First-principles data

## Pd5Sn (Cmmm)
HSE06 results
DOS within ~0.2 eV of E_F: 0.317 states/eV per atom

## Mg2SeTe (I-42d), (110) facet, film thickness 17.5 Å
MS-B86bl results
VBM depth below vacuum: 5.96 eV

## B4FeHf (Cmmm), (110) facet, film thickness 11.1 Å
HSE06 results
work function: 5.47 eV

## Tl2PdClBr3 (Amm2), (010) surface, 10.1 Å film
HISS results
calculated minimum vertical band gap: 2.858 eV

## Fe2Si (diiron silicide) (P-62m)
PBEsol+DMFT results
largest local d moment surviving at long times in the paramagnet: 1.704 μ_B
max. d-shell μ_inst: 2.231 μ_B

## Nb9Se2Te16 (Cm), distant pair
HSE06 results
remark: doubtful: it includes the strain energy of another functional's geometry
pair interaction energy (negative = attractive): -0.096 eV

## As2NaPtRb (Cmcm)
PBEsol results
calculated ε(lowest unoccupied) − ε(highest occupied): 0.177 eV

## AlCo2Si2 (P-3m1)
N12-SX results
DOS within ~0.4 eV of E_F: 0.233 states/eV per atom

## AgAuHf2Zr4 (P4/mmm)
r²SCAN results
atomic volume: 21.3 Å3/atom

## MnRhSb (F-43m), (110) facet, film thickness 10.6 Å
vdW-DF2 results
DOS within ~0.2 eV of E_F: 0.687 states/eV per atom
spin polarisation in the vicinity of the Fermi level: 0.46 %
maximum spin magnetic moment on a single atom: 3.733 μ_B

## Ca2N2Rh (I4/mmm), (001) facet, film thickness 6.1 Å
r²SCAN results
work function: 2.42 eV

## In2GaAlN4 (I-4), Cd substituting for In (site 1 of 2), 25% Cd
SCAN results
net μ_spin per cell: 1 μ_B
maximum spin magnetic moment on a single atom: 0.247 μ_B

## Co2Fe11NiPt2 (Pmm2), neutral Co monovacancy (site 1 of 2), cell size N_atoms = 32
r²SCAN results
mean radial shift ⟨Δr⟩ of the defect's first neighbours (negative if inward): -0.064 Å
maximum host-atom displacement: 0.076 Å

## Al2AuBaGe (I4mm), Si dopant on a Ge site, 1-in-5 replacement
HSE06 results
substitution energy E_sub: 0.27 eV

## Zr8N2O (C2/m), neutral N vacancy, 33-atom cell
r²SCAN results
mean radial shift ⟨Δr⟩ of the defect's first neighbours (negative if inward): 0.036 Å
maximum host-atom displacement: 0.120 Å

## GdCu2O4 (I41/a), neutral Gd vacancy, 28-atom cell, from the pure elements
PBEsol results
defect formation energy: 10.40 eV

## CN2VZr2 (P3m1), neutral N monovacancy (next to 6 Zr), vs. pure elements, 24 atoms/cell
r²SCAN results
remark: doubtful: the cells may be in different spin or electronic states, so their differences needn't come from the stated change
defect formation energy: 3.46 eV

## Ruddlesden-Popper Ba2ZrO4 (I4/mmm), Hf substituting for Ba, 1 in 10
optB88-vdW results
remark: doubtful: the moment doesn't fit the electron count, so bands are partly filled on this k-mesh
calculated widest DOS gap near the Fermi level E_F: 3.407 eV
calculated ε(lowest unoccupied) − ε(highest occupied): 0.000 eV

## AlCo2Ge (P4/mmm), Si dopant on a Ge site, 1-in-8 replacement
PET-OMat-S (machine-learned potential) results
substitution energy E_sub: -0.81 eV

## ZnTiN2 (zinc titanium nitride) (Pna21)
HLE16 results
calculated minimum vertical band gap: 2.831 eV

## Ga3Al2P4Sb (Imm2)
PET-OMat-S (machine-learned potential) results
remark: without LO-TO splitting
highest-frequency Γ mode without LO–TO splitting: 427 cm⁻¹

## Sr4Zn (I4/m), (101) facet, film thickness 7.5 Å
WC results
work function: 1.03 eV

## As3ScTe3Y5 (Cm)
HSE06 results
atomic volume: 26.1 Å3/atom

## AgAuLaPd (R3m), (11-20) facet, film thickness 9.2 Å
PBEsol results
work function: 4.01 eV

## As2CsNaPt (Cmcm), (100) facet, film thickness 13.6 Å
PBEsol results
electron affinity (EA): 2.44 eV

## MnTa2W (P4/mmm), (110) facet, film thickness 6.6 Å
TASK results
total magnetic moment per atom: 0.49 μB/atom

## TaW3Se5Te3 (Pm), neutral Te vacancy (next to 3 W), 24-atom cell, from the pure elements
BEEF-vdW results
remark: doubtful: it includes the strain energy of another functional's geometry
defect formation energy: 2.43 eV

## AsIn4P2Sb (P3m1), (11-20) facet, film thickness 6.4 Å
r²SCAN results
electron affinity (EA): 4.17 eV

## Ga2Al3As5 (C2), neutral As-on-Al antisite (site 2 of 2), 40-atom cell
PBE0 results
calculated ε(lowest unoccupied) − ε(highest occupied): 1.510 eV

## AlGa7Sb8 (Pmm2), neutral Al on the Ga site (site 3 of 5), cell size N_atoms = 32
HSE06 results
calculated widest DOS gap near the Fermi level E_F: 0.953 eV
calculated ε(lowest unoccupied) − ε(highest occupied): 0.953 eV

## C4HfNbTi2 (Cm), (010) facet, film thickness 7.8 Å
GAM results
work function: 3.75 eV

## Au2Nb (P6/mmm)
HSE06 results
DOS within ~0.4 eV of E_F: 0.238 states/eV per atom